DFT results

Crystal; Symmetry; Theory; min(CBO, VBO) with respect to rutile TiO2 (HSE06) [eV]; HSE06 hole injection barrier from rutile TiO2 [eV]; CBO with respect to rutile TiO2 (HSE06, lowest-energy surface) [eV]
O7STe2 (010); Pmn21; band alignment (HSE06, as a correction to r²SCAN+rVV10); 0.78; 0.86; 0.78